First-principles data

α-cristobalite SiO2(101) with 4.9 single silanols per nm², gain peak (mostly the antisymmetric deformation of CH3 bonded to C) in the infrared difference spectrum (after less before, reacting groups only, field normal to the surface, 20 cm-1 line width) of the step O-H* + Hf(MeCp)2Me(OMe) → O-Hf(MeCp)Me(OMe)* + MeCpH, 1.6 nm² cell by r2SCAN+rVV10 (remark: not checked against measurements; the product may have lower forms) → infrared intensity gained (per cell, as that of one line of the same height) 5.7 km/mol
adsorbed H$_2$ on Ir(111) with preadsorbed Cl at 7.8 atoms/nm², supercell area of 1.03 nm² by optB88-vdW//rev-vdW-DF2 (remark: the search may have missed a lower arrangement of the layer; a rough estimate, and no saddle) → energy to press the molecule through the layer, relative to the gas 0.19 eV
a-InGaO (In:Ga = 1:5), O atom (bonded to 3 Ga; 3.66 Å from the defect) at interstitial H (charge +1; as a hydroxyl; nearest metals Ga at 2.3 Å, Ga at 2.5 Å, Ga at 2.7 Å, In at 2.9 Å and In at 3.1 Å) by LAK on r2SCAN geometries (remark: such values missed their lab check; a learned potential made the glass) → quadrupole coupling C_Q of ¹⁷O 3.58 MHz
amorphous Si$_3$N$_4$ with 4.3 NH$_2$/nm² and 4.3 NH/nm², band of the antisymmetric Si-N stretch of N bonded to three Si (mixed with the skeletal bend at Si bonded to four N and Si; one mode per cell) at the reacting site after the step N-H* + SiMe3(NMe2) → N-SiMe3* + HNMe2, 1.2 nm² surface cell by r2SCAN+rVV10 (remark: not checked against measurements; one small patch, and a learned potential made the glass; the product may have lower forms) → infrared intensity (per cell, field normal to the surface) 220 km/mol